First-principles data

r2SCAN ΔSCF on r2SCAN+rVV10 geometries predicts that a surface Zr atom (bonded to 6 O, and to O of the adsorbate; 1.1 Å below the adsorbate-free surface's top heavy atom; one of 3 alike) beside reacted Ti(OiPr)4 (split into C9H21O3Ti (on O and Zr) and C3H7O (on Zr)) on bare monoclinic ZrO2(-111) (coverage 0.56 per nm²) (remark: its lab check passed, but had no case like this; its calibration, in a metal, may not carry over; other products may be lower; less sure for a transition metal in a compound) has a Zr 3d5/2 binding energy (referenced to the vacuum level of the adsorbate-free surface, calibrated to one measured line) of 186.69 eV.